{"compound": "Bi3Sb5", "space_group": "R3m", "method": "PBE0", "remark": "doubtful: the k-points may have missed a band edge, or a crossing of bands", "calculated E_gap [eV]": 0.94}